We ran r2SCAN+rVV10, from the elastic constants on RbAl2AsO6 [P-31m, #162] and found that its longitudinal sound speed of a polycrystal is 5.97 km/s, its shear sound speed of a polycrystal is 3.27 km/s and its Debye temperature from the elastic constants is 345 K.
We ran r2SCAN+rVV10, from the elastic constants on KNi2F8 [P-1, #2] and found that its longitudinal sound speed of a polycrystal is 4.08 km/s, its shear sound speed of a polycrystal is 2.27 km/s and its Debye temperature from the elastic constants is 297 K.
When Ca2PbI6 [P-3m1, #164] is calculated with r2SCAN+rVV10, from the elastic constants, the longitudinal sound speed of a polycrystal is 2.27 km/s, the shear sound speed of a polycrystal is 1.27 km/s and the Debye temperature from the elastic constants is 119 K.
We ran r2SCAN+rVV10, from the elastic constants on LaAuSn [F-43m, #216] and found that its longitudinal sound speed of a polycrystal is 3.66 km/s, its shear sound speed of a polycrystal is 1.88 km/s and its Debye temperature from the elastic constants is 206 K.
We ran r2SCAN, from the elastic constants on NaCuSe [P4/nmm] and found that its longitudinal sound speed of a polycrystal is 3.97 km/s, its shear sound speed of a polycrystal is 2.18 km/s and its Debye temperature from the elastic constants is 270 K.
When KOH·2H2O [P4mm, #99] is calculated with r2SCAN+rVV10, from the elastic constants, the longitudinal sound speed of a polycrystal is 4.89 km/s, the shear sound speed of a polycrystal is 2.73 km/s and the Debye temperature from the elastic constants is 425 K.
When NaAgBi2Te4 [P2/m, #10] is calculated with r2SCAN+rVV10, from the elastic constants, the longitudinal sound speed of a polycrystal is 3.11 km/s, the shear sound speed of a polycrystal is 1.65 km/s and the Debye temperature from the elastic constants is 174 K.
When Rb2OsO4 [P-62m, #189] is calculated with r2SCAN, from the elastic constants, the longitudinal sound speed of a polycrystal is 3.81 km/s, the shear sound speed of a polycrystal is 2.09 km/s and the Debye temperature from the elastic constants is 246 K.
We ran r2SCAN+U, from the elastic constants on CoBO3 [R-3c, #167] and found that its longitudinal sound speed of a polycrystal is 9.57 km/s, its shear sound speed of a polycrystal is 5.69 km/s and its Debye temperature from the elastic constants is 934 K.